| Crystal | System | Theory | E$_{vac}$ − E$_{CBM}$ [eV] |
|---|---|---|---|
| BiSbTe$_3$ | sheet | DFT-PBEsol | 4.4 |